{"compound": "ZnN6", "space_group": "C2", "system": "neutral nitrogen monovacancy (site 6 of 8), 42-atom simulation cell", "method": "SCAN+rVV10", "total spin magnetic moment of the cell [Bohr magnetons]": 1, "largest local spin magnetic moment μ_spin [Bohr magnetons]": 0.295}